Simulation summary

With rev-vdW-DF2, we obtain for Rb$_{3}$ReNCl$_{5}$ (P1, #1) a calculated electronic band gap of 0.92 eV.

With DFT (r2SCAN), we obtain for CsNaV2O6 (C2/c) a calculated electronic band gap of 3.58 eV.

With hybrid DFT (HSE06), we obtain for YScCl6 (R3) a calculated electronic band gap of 5.46 eV.

With hybrid DFT (HSE06), we obtain for Be$_{2}$GeF$_{6}$ (C2, #5) a calculated electronic band gap of 6.38 eV.

With hybrid DFT (HSE06), we obtain for KMgHF2 (P4mm) a calculated electronic band gap of 5.37 eV.

Calculations on BaGeO$_{3}$ (barium germanate) (P$\bar{1}$, #2) with hybrid DFT (HSE06) yield a calculated electronic band gap of 5.19 eV.

Calculations on Ba2ZnUO6 (Fm-3m) with hybrid DFT (HSE06) yield a calculated electronic band gap of 3.62 eV.

With hybrid DFT (HSE06), we obtain for LiAgS (F$\bar{4}$3m, #216) a calculated electronic band gap of 1.55 eV.

With GW (G0W0@r²SCAN), we obtain for BaZnF$_{4}$ (barium zinc fluoride) (Cmc2$_{1}$, #36) a calculated electronic band gap of 8.94 eV.

Calculations on NaLiBi$_{2}$ (P4/mmm, #123) with DFT (r2SCAN) yield a calculated electronic band gap of 0.00 eV.

With HSE06+D3, we obtain for ZrCl$_{4}$ (zirconium(IV) chloride) (Pca2$_{1}$, #29) a calculated electronic band gap of 4.91 eV.

With hybrid DFT (HSE06), we obtain for Pd$_{2}$SCl$_{2}$ (I4$_{1}$/amd, #141) a calculated electronic band gap of 2.06 eV.

Calculations on Li3SiO3F (Cmc21) with DD-r²SCANH yield a calculated electronic band gap of 10.07 eV.

Calculations on chalcopyrite CuInS2 (I-42d) with hybrid DFT (HSE06) yield a calculated electronic band gap of 1.29 eV. Experimentally, CuInS2 (I-42d) has a band gap of 1.5 eV (chalcopyrite, 298 K).

Calculations on AlSiTe (R$\bar{3}$m, #166) with hybrid DFT (HSE06) yield a calculated electronic band gap of 1.50 eV.

With r²SCAN+rVV10, we obtain for Ac$_{4}$BiSb$_{3}$O$_{4}$ (Pm, #6) a calculated electronic band gap of 0.09 eV.

Calculations on Cs$_{2}$TeO$_{3}$ (cesium tellurite) (P$\bar{3}$, #147) with hybrid DFT (HSE06) yield a calculated electronic band gap of 4.73 eV.

With GW (G0W0@r²SCAN), we obtain for K$_{4}$P$_{3}$H$_{7}$ (R3, #146) a calculated electronic band gap of 5.29 eV.

Calculations on UGeV2O10 (C2/c) with hybrid DFT (HSE06) yield a calculated electronic band gap of 3.48 eV.

Calculations on MgAl3 (Pm-3m) with DFT (r2SCAN) yield a calculated electronic band gap of 0.00 eV.

Calculations on Ca$_{6}$SnN$_{2}$Se (P4/mmm, #123) with hybrid DFT (HSE06) yield a calculated electronic band gap of 0.71 eV.

With hybrid DFT (HSE06), we obtain for PbGeTe$_{2}$ (R3m, #160) a calculated electronic band gap of 1.08 eV.

With hybrid DFT (HSE06), we obtain for LiAsF$_{6}$ (lithium hexafluoroarsenate) (R$\bar{3}$, #148) a calculated electronic band gap of 8.38 eV.

With DFT (r2SCAN), we obtain for Li$_{6}$Zr$_{4}$S$_{11}$ (C2/m, #12) a calculated electronic band gap of 1.39 eV.

With hybrid DFT (HSE06), we obtain for LiPN$_{2}$ (I$\bar{4}$2d, #122) a calculated electronic band gap of 5.14 eV.

With r²SCAN+rVV10, we obtain for CsTaO$_{2}$F$_{2}$ (P$\bar{6}$2m, #189) a calculated electronic band gap of 3.77 eV.

With hybrid DFT (HSE06), we obtain for KTa(BO$_{3}$)$_{2}$ (R$\bar{3}$, #148) a calculated electronic band gap of 5.17 eV.

Calculations on K2SeBr6 (P4/mnc) with r²SCAN+rVV10 yield a calculated electronic band gap of 2.00 eV.

Calculations on AlGeF5 (P21) with hybrid DFT (HSE06) yield a calculated electronic band gap of 6.18 eV.

Calculations on ThBeSi (P$\bar{6}$m2, #187) with DFT (PBEsol) yield a calculated electronic band gap of 0.00 eV.

Calculations on TlCrSnS4 (Pm) with hybrid DFT (HSE06) yield a calculated electronic band gap of 1.23 eV.

Calculations on RhGeSi$_{2}$As$_{3}$ (P1, #1) with hybrid DFT (HSE06) yield a calculated electronic band gap of 1.06 eV.